Computed values

TaVO5 (Pnma) was studied in r²SCAN, where its bulk modulus equals 124 GPa.
Within HSE, Na6CrF12 (P-1, triclinic) is found to have a theoretical least direct gap of 0.90 eV.
Within perturbation theory (r2SCAN), Ga4SiSb2Se (I-42m, tetragonal) is found to have an electronic permittivity, as AMSET was given it of 13.2.
Within r2SCAN's bands fitted to HSE06's (with spin-orbit coupling), BaSbSe2F (P-1) is found to have a band gap of the bands used, in HSE06 with spin-orbit coupling of 1.78 eV.
Ca3Hg (Pnma, orthorhombic) was studied in r²SCAN, where its energy of formation equals -0.3 eV per atom. As measured, it has a formation enthalpy of -0.307 eV/atom (298 K, Knudsen effusion mass spectrometry).
Tm2Cr2C3 (C2/m, monoclinic) was studied in r²SCAN (remark: 4f moments left out), where its largest atomic moment equals 0.74 μB, its magnetisation equals 0.00 T, its size of the spin polarisation at Fermi level equals 0.00 % and its lead of parallel spins over the best other order equals -6 meV per magnetic atom.
Within an optimally tuned hybrid (PBE-based), CaMg2As2 (P-3m1) is found to have a tuned share of exact exchange at short range of 30.6 % and a spread of the Wannier function that it's tuned on of 3.22 Å².
Ho2NiSi (Amm2, orthorhombic) was studied in r²SCAN, where its volume equals 21 Å³ per atom.
RuZn5 (Immm, orthorhombic) was studied in r²SCAN, where its logarithmic mean energy of the phonons that couple in r2SCAN equals 15.1 meV and its product of λ and the phonons' mean square energy in r2SCAN equals 90 meV².
Within r²SCAN, Cu3NbTe2Se2 (Cmm2) is found to have a density of 5.88 g/cm³, an energy above competing phases of 2 meV/atom and a cohesive energy of 3.95 eV/atom.
Within r²SCAN, ScTa4C5 (R-3m, rhombohedral) is found to have a density of 12.15 g/cm³, an energy above competing phases of 34 meV/atom, a cohesive energy of 8.12 eV/atom and a states at Fermi level of 0.26 per eV per atom.
Within a model fitted to full electron-phonon transport (PBEsol, on bands fitted to HSE06's), CuZn2AlTe4 (I-42m) is found to have a best power factor with electrons, as a mean over directions, by a model fitted to full matrix elements of 10 μW/(cm K²).
Within r2SCAN with the coupling to phonons, In3Se4 (Fd-3m) is found to have a Sommerfeld coefficient γ in r2SCAN, with any correction for spin-orbit coupling of 10.13 mJ/(mol K²).
MnFeGa2 (P4/mmm, tetragonal) was studied in r2SCAN+rVV10, for the best-conducting or the mean polarisation (remark: above a zero of ε1 at 0.74 eV that is too damped to count), where its energy of the lowest plasmon for the best-conducting or the mean polarisation equals 16.33 eV.
SrMg4Ni (Pmma, orthorhombic) was studied in r²SCAN, where its density equals 2.82 g/cm³, its energy above competing phases equals 44 meV/atom, its cohesive energy equals 2.29 eV/atom and its states at Fermi level equals 0.58 per eV per atom.
Th2SI2 (R-3m) was studied in optB88-vdW, where its volume equals 32 Å³ per atom.
Pt4Ag7 (Cm, monoclinic) was studied in GGA-PBEsol, where its density equals 14.57 g/cm³, its energy above competing phases equals 42 meV/atom and its states at Fermi level equals 0.44 per eV per atom.
Within r2SCAN+U, LiNiMnO4 (Imma) is found to have a volume of 10 Å³ per atom.
Within r²SCAN, Pd2In3 (P-3m1) is found to have a density of 9.27 g/cm³, an energy above competing phases of -38 meV/atom, a cohesive energy of 3.63 eV/atom and a states at Fermi level of 0.27 per eV per atom.
Within r²SCAN, a (10-1) slab of Ta12MoO33 (C2, monoclinic) is found to have a surface energy of 1.0 J/m².
K2Pd4P3 (I-4m2, tetragonal) was studied in r²SCAN, where its volume equals 19 Å³ per atom.
Within r²SCAN, Pd5TlP (P4/mmm, tetragonal) is found to have a spin polarisation of the current, negative for the minority spin of 0.00 %, a lowest plasma frequency of any direction of 3.01 eV, a highest plasma frequency of any direction of 3.70 eV, a resistivity times mean free path of 32.7 10⁻¹⁶ Ω m², a resistivity times mean free path, along the best axis of 23.8 10⁻¹⁶ Ω m² and a resistivity times mean free path, along the worst axis of 40.2 10⁻¹⁶ Ω m².
TlSbO3 (R-3, rhombohedral) was studied in HSE, where its theoretical band gap equals 3.3 eV.
Within r²SCAN, CuMgInTe3 (Cm, monoclinic) is found to have a shear modulus of 18 GPa and a Young's modulus of 47 GPa.
Within Boltzmann equation in r2SCAN, MgZnS2 (Pna21, orthorhombic) (temperature: 300, grain: 20) is found to have a mean lattice thermal conductivity at 300 K by the Boltzmann equation in r2SCAN of 12.61 W/(m K), a lattice thermal conductivity in its worst direction at 300 K by the Boltzmann equation in r2SCAN of 11.72 W/(m K), a ratio of the best direction's lattice thermal conductivity to the worst's at 300 K by the Boltzmann equation in r2SCAN of 1.17, a mean width of the phonons, as a share of their frequency, at 300 K by the Boltzmann equation in r2SCAN of 1.04 %, a share of the lattice thermal conductivity that is tunnelling between modes at 300 K by the Boltzmann equation in r2SCAN of 1.34 % and a mean lattice thermal conductivity in r2SCAN at 300 K in grains of 20 nm of 2.87 W/(m K).
lanthanum fluoride selenide (LaSeF) (P63/mmc, hexagonal) was studied in r²SCAN, where its lattice thermal conductivity in its best direction at 300 K by the Boltzmann equation in r2SCAN equals 5.31 W/(m K).
Ga3AlP4 (P-43m, cubic) was studied in r2SCAN+rVV10, where its volume equals 20 Å³ per atom.
Within r2SCANh, K2NaGaAs2 (Ibam) is found to have a theoretical least direct gap of 1.84 eV, a theoretical band gap with spin-orbit coupling of 1.79 eV, a density of 3.26 g/cm³ and an energy above competing phases of -49 meV/atom. Experimentally, it has a density of 3.25 g/cm³ (X-ray density).
Mg7Pd2Ga2 (C2/m, monoclinic) was studied in r²SCAN, where its volume equals 18 Å³ per atom.
Within GGA-PBEsol, ErRh2B2C (I4/mmm, tetragonal) is found to have a shear modulus of 48 GPa and a Young's modulus of 135 GPa.
HfSnO4 (Cmmm, orthorhombic) was studied in r²SCAN, where its shear modulus equals 104 GPa and its Young's modulus equals 268 GPa.
Within r²SCAN, SrRhBi (Pnma, orthorhombic) is found to have a root-mean-square Fermi velocity of 4.11 10⁵ m/s, a plasma frequency along a of 2.70 eV, a plasma frequency along b of 3.65 eV and a plasma frequency along c of 3.05 eV.